Computed values

Calculations on an O vacancy holding two H in amorphous In-Ga-Zn oxide (In:Ga:Zn = 5:1:3) (mean over sites) with DFT-r2SCAN (remark: a learned potential made the glass; not checked against measurements; the RPA puts such levels lower in energy) yield a (2+/0) CTL below the CBM of -1.10 eV and a position of the +2/0 charge-state transition below the conduction band bottom, once each charge state has taken any downhill hop of -0.97 eV.